| compound | system | theory | remark | result |
|---|---|---|---|---|
| glassy InGaZnO$_{4}$ | Zn atom (bonded to 4 O; 3.35 Å from the defect) at an O vacancy holding one H (charge +1; as H on metal; the missing O was bonded to 1 In and 2 Ga; nearest metals Ga at 1.9 Å, Ga at 2.1 Å, In at 2.3 Å, Zn at 2.8 Å and Zn at 3.1 Å) | r2SCAN meta-GGA | not checked against measurements; a learned potential made the glass; includes a lasting rearrangement of the glass; without the cell's charged background, about 0.2 eV higher per unit of positive charge; with the core hole its sign may differ | initial-state Zn 1s core-level binding energy shift relative to the Zn average in the defect-free film 0.30 eV; Zn 1s BE shift (initial state only, same atom, defective minus pristine) -0.07 eV |
| amorphous SiO$_{2}$ surface at a coverage of 4.1 F atoms per nm² | N atom (bonded to 2 C, and to Si of the surface) of intact adsorbed imidazole, at a coverage of 0.69/nm² | r²SCAN on r²SCAN+rVV10 geometries | one small patch, and a learned potential made the glass; the surface is metastable, as it has a lower form | Q$_{Bader}$ of N (ground state) -1.50 e; Bader charge on N in the core-hole state, including the charge of the hole -1.28 e; number of electrons gained by the adsorbate on core-hole formation from Bader analysis, which overestimates the charge transfer 0.16 |